Calculated properties

Crystal	Case	Functional	O-C bond length in the transition state (breaking bond) [Å]	Imaginary frequency of the transition state (magnitude, rigid slab) [cm-1]	net Bader charge of the adsorbate at the transition state [e]	ΔE_ZPE‡ for the forward reaction [eV]
HCOOH* dissociation to CHOH* and O* on the Rh(111) surface at a Cp precoverage of 1.9 nm⁻²	1.57 nm² surface supercell	rev-vdW-DF2	2.04	367	-0.63	-0.03